the amorphous Ta0.7Ti0.3O2.35/gallium nitride insulator-semiconductor interface was studied in r2SCAN with hybrid band edges (remark: a learned potential made the glass; this method failed a lab check: barrier for electrons), where its electron barrier equals 0.98 eV.

Within r2SCAN with HSE06 band edges, an YIn3/cadmium sulfide (000-1) Schottky junction (remark: this method failed its lab check) is found to have an electron barrier of 0.35 eV and a hole barrier of 1.81 eV.

Within r2SCAN+rVV10 with HSE06 band edges, CuPd(110)/disilicon dinitride oxide (010) (sinoite type) is found to have an electron barrier of 4.39 eV.

Within r2SCAN with HSE06 band edges, a PtSn/4H-SiC(0001) Schottky junction (remark: this method failed its lab check) is found to have an electron barrier of 1.87 eV and a hole barrier of 1.27 eV.

NiAl on ZnTe(110) was studied in r2SCAN with HSE06 band edges (remark: this method failed a lab check: a barrier's change between two contacts on one III–V crystal; this method failed a lab check: a barrier's change between two nitrides or other such compounds on Si or Ge), where its electron barrier equals 1.12 eV and its hole barrier equals 0.84 eV.

Within r2SCAN with HSE06 band edges, a HfIr3/β-Ga2O3(100) Schottky junction (remark: this method failed its lab check) is found to have an electron barrier of 1.03 eV and a hole barrier of 3.15 eV.

indium(101)/zirconia(101) (tetragonal zirconia structure) was studied in r2SCAN+rVV10 with HSE06 band edges, where its electron barrier equals 1.19 eV.

Pm-3n W(100) on P63/mmc BN(0001) was studied in r2SCAN+rVV10 with HSE06 band edges (remark: this method failed a lab check: a barrier's change between two metals on one substrate), where its electron barrier equals 2.06 eV and its hole barrier equals 3.45 eV.

a dititanium nitride/AlGaN2(0001) Schottky junction was studied in r2SCAN with HSE06 band edges (remark: this method failed its lab check), where its electron barrier equals 1.17 eV and its hole barrier equals 3.02 eV.

Sm on BP(001) was studied in r2SCAN with HSE06 band edges (remark: this method failed a lab check: a barrier's change between two contacts on one III–V crystal; this method failed a lab check: a barrier's change between two nitrides or other such compounds on Si or Ge; 4f levels left out), where its electron barrier equals 0.88 eV and its hole barrier equals 1.07 eV.

Na(110) on Ta2O5(100) (B-type pentoxide structure) was studied in r2SCAN+rVV10 with HSE06 band edges, where its electron barrier equals 0.40 eV.

Ga-doped TiSi(101)/Si(001) interface (Ga on Si site) (1.69×10¹⁴ atoms/cm²) was studied in HSE06 hybrid DFT (remark: a nearly equal site gives another shift; an idealized interface; the same calculation in r2SCAN failed its lab check), where its electron barrier equals 0.56 eV and its hole barrier equals 0.60 eV.

Within r2SCAN+rVV10 with HSE06 band edges, vanadium nitride (100) on tellurium(10-10) (remark: this method failed a lab check: a barrier's change between two metals on one substrate) is found to have an electron barrier of 0.17 eV and a hole barrier of 0.24 eV.

Within r2SCAN with hybrid band edges, the amorphous Si0.9Nb0.1O2.05/gallium nitride insulator-semiconductor interface (remark: a learned potential made the glass; this method failed a lab check: barrier for electrons) is found to have an electron barrier of 3.164 eV.

an α-FeSi2/silicon(001) Schottky junction, with segregated Er was studied in r2SCAN with HSE06 band edges (remark: this method failed its lab check; 4f levels left out), where its electron barrier equals 0.46 eV and its hole barrier equals 0.66 eV.

scandium trialuminide (111)/lanthanum scandate (001) (orthorhombic perovskite type) was studied in r2SCAN+rVV10 with HSE06 band edges, where its electron barrier equals 1.79 eV.